r2SCAN+SOC run on CGaNb₂ MAX phase (P6₃/mmc, no. 194), Ge_Ga defect, 1 out of 8 finished: substitution energy E_sub = 0.1 eV
mBEEF run on Al₂CTa₃ (P4₁32, no. 213), P_C defect, 1 out of 4 (remark: doubtful) finished: substitution energy E_sub = 0.8 eV
vdW-DF-C09 run on CFLaN₂ (Cmcm, no. 63), As_N defect, 1 out of 20 (remark: doubtful: it includes the strain energy of another functional's geometry) finished: substitution energy E_sub = 4.7 eV
GGA-PBEsol run on ilmenite-type O₃SiZn, Ta_Zn defect, 1 out of 8 finished: substitution energy E_sub = 2.6 eV
HSE run on NiPb₃Y₅ (P6₃/mcm, no. 193), Ag_Ni defect, 1 out of 4 finished: substitution energy E_sub = 0.3 eV
PET-OMAD-S (machine-learned potential) run on LaLiPtSn (F4̄3m, no. 216), Au_Pt defect, 1 out of 8 finished: substitution energy E_sub = 0.6 eV
r²SCAN run on Zr4O (R-3), C substituting for O (site 1 of 2), 1 in 6 finished: substitution energy E_sub = 4.0 eV
HSE run on MgSe₅Te₂Zn₆ (R3m, no. 160), Fe_Zn defect (site 2 of 6), 1 out of 18 finished: substitution energy E_sub = 0.5 eV
OFR2 run on Ge₅Si₃ (P4̄m2, no. 115), In_Ge defect (site 3 of 3), 1 out of 20 (remark: doubtful: it includes the strain energy of another functional's geometry) finished: substitution energy E_sub = 0.7 eV
r2SCAN+rVV10 run on BaK₂S₄Th (P2/m, no. 10), Nb_Th defect, 1 out of 4 finished: substitution energy E_sub = 4.5 eV
r²SCAN run on InLa₄Rh (C2/c, no. 15), Al_In defect, 1 out of 4 finished: substitution energy E_sub = 0.6 eV
DFT-LDA run on InAlPSb (Pmc21), Ge substituting for Sb, 1 in 8 (remark: doubtful: it includes the strain energy of another functional's geometry) finished: substitution energy E_sub = 0.4 eV
MACE-MPA-0 (machine-learned potential) run on Co₂YZr (P4/mmm, no. 123), Hf_Zr defect, 1 out of 8 finished: substitution energy E_sub = -0.2 eV
rev-vdW-DF2 run on Bi₂BrClO₂ (P4mm, no. 99), Cd_Bi defect (site 2 of 2), 1 out of 8 finished: substitution energy E_sub = 2.1 eV
HSE run on AgCu₄Ti (F4̄3m, no. 216), Au_Cu defect, 1 out of 16 finished: substitution energy E_sub = -0.1 eV
rev-vdW-DF2 run on Co2AuSi4 (R-3m), Cd substituting for Au, 1 in 4 (remark: doubtful: it includes the strain energy of another functional's geometry) finished: substitution energy E_sub = 0.4 eV
vdW-DF2 run on Cu4ZnAl (C2/m), Cd substituting for Zn, 1 in 6 (remark: doubtful: it includes the strain energy of another functional's geometry) finished: substitution energy E_sub = 0.7 eV
BEEF-vdW run on In₃SbTe₆ (P2₁/m, no. 11), Sn_Sb defect, 1 out of 4 finished: substitution energy E_sub = -0.4 eV
PET-OMat-S (machine-learned potential) run on ZrTiSi2O8 (Cm), Ta substituting for Ti, 1 in 4 finished: substitution energy E_sub = 0.7 eV
MACE-MPA-0 (machine-learned potential) run on A15 Mo₃Pt, Fe_Mo defect, 1 out of 24 finished: substitution energy E_sub = 0.2 eV
r²SCAN run on CoO₂Rb₅Te (P4/mmm, no. 123), Ca_Rb defect (10-fold site), 1 out of 20 (remark: doubtful) finished: substitution energy E_sub = 0.2 eV
MACE-MPA-0 (machine-learned potential) run on Mg₂N₄SiTi (Pmn2₁, no. 31), As_N defect (site 1 of 3), 1 out of 16 finished: substitution energy E_sub = 3.9 eV
MACE-MPA-0 (machine-learned potential) run on Al₂Ga₅InN₈ (P4̄m2, no. 115), S_N defect (next to 1 Al and 3 Ga), 1 out of 16 finished: substitution energy E_sub = 1.0 eV
GGA-PBEsol run on Al₃In₂Sb₅ (Cm, no. 8), Ga_In defect, 1 out of 6 finished: substitution energy E_sub = -0.1 eV
HSE run on AuInBi (P3m1), Ga substituting for In (site 1 of 3), 1 in 12 (remark: doubtful: it includes the strain energy of another functional's geometry) finished: substitution energy E_sub = 0.3 eV
SG4 run on PPt₅Ti (P4/mmm, no. 123), S_P defect, 1 out of 4 finished: substitution energy E_sub = 2.0 eV
LAK run on CuGa₅ (I4/mcm, no. 140), Co_Cu defect, 1 out of 4 (remark: doubtful: it includes the strain energy of another functional's geometry) finished: substitution energy E_sub = -0.7 eV
HSE run on AlAs₄GaIn₂ (P3m1, no. 156), Mg_In defect (site 1 of 2), 1 out of 8 finished: substitution energy E_sub = 0.2 eV
GGA-PBEsol run on BaI₂O₆ (C2/c, no. 15), N_O defect (site 3 of 3), 1 out of 24 finished: substitution energy E_sub = 4.8 eV
SevenNet-l3i5 (machine-learned potential) run on Ba₂Cu₃LaO₇ (P4mm, no. 99), Br_O defect (site 3 of 4), 1 out of 28 finished: substitution energy E_sub = 2.5 eV
BLYP run on Pt2Ge (P31m), Ni substituting for Pt (11-fold site), 1 in 18 (remark: doubtful: it includes the strain energy of another functional's geometry) finished: substitution energy E_sub = 0.2 eV
r²SCAN run on AlC₂Nb₂W (P6₃mc, no. 186), Fe_Al defect, 1 out of 8 (remark: doubtful) finished: substitution energy E_sub = 0.9 eV